{"compound": "WTi2", "space_group": "P-1", "method": "PET-MAD-S 1.6 (machine-learned potential)", "volume per atom [A^3/atom]": 16.6}
{"compound": "C12H8AgN5O3", "space_group": "No. 5", "system": "at a pressure of 1 GPa", "method": "rVV10", "calculated minimum direct band gap [eV]": 1.535}
{"compound": "TiCoNiCu", "space_group": "Pmmm", "method": "HSEsol", "calculated bandgap [eV]": 0.00}
{"compound": "Cd6S4SeTe", "space_group": "No. 8", "method": "Stillinger-Weber (force field)", "bulk modulus B [GPa]": 56}
{"compound": "Cs2CuAuC4", "space_group": "No. 123", "method": "HSE06 hybrid DFT", "calculated minimum direct band gap [eV]": 2.767}
{"compound": "Zr2PtCo3Si4", "space_group": "No. 115", "method": "GGA-PBEsol", "formation energy per atom [eV/atom]": -0.91}
{"compound": "W6TeS3", "space_group": "Amm2", "method": "rVV10", "density of states N(E) averaged over approximately E_F ± 0.2 eV [states/eV per atom]": 0.715}
{"compound": "ScBiO2", "space_group": "R-3m", "method": "HSE06 hybrid DFT", "calculated bandgap [eV]": 0.00}
{"compound": "C6H16Al2Cl4N2", "space_group": "No. 2", "system": "at a pressure of 1.5 GPa", "method": "rVV10", "volume per atom [A^3/atom]": 10.2}
{"compound": "Nb6MnMg", "space_group": "No. 200", "system": "[111] axis strained uniaxially by -2.4%", "method": "LDA (VWN)", "remark": "doubtful: the average over energy may be far from the value at the Fermi level itself, and can even change the other way", "density of states N(E) averaged over approximately E_F ± 0.2 eV [states/eV per atom]": 0.768}
{"compound": "CaGd3Se4", "space_group": "Cmmm", "method": "r2SCAN meta-GGA", "remark": "not the ground state", "volume per atom [A^3/atom]": 24.9}
{"compound": "MoFe3B4", "space_group": "No. 9", "method": "r2SCAN meta-GGA", "formation energy per atom [eV/atom]": -0.25}
{"compound": "Pt5Cu7", "space_group": "Cmmm", "method": "HSE06 hybrid DFT", "calculated bandgap [eV]": 0.00}
{"compound": "Mo3InO9", "space_group": "No. 183", "method": "GGA-PBEsol", "formation energy per atom [eV/atom]": -1.90}
{"compound": "In3GaP2As2", "space_group": "Cmm2", "method": "PET-MAD-S 1.6+D3(BJ) (machine-learned potential)", "total-energy difference E − E(ordered Amm2) [meV per atom]": -8.096}
{"compound": "LiAgSO4", "space_group": "No. 82", "method": "r2SCAN meta-GGA", "electron effective mass m* [m₀]": 0.59}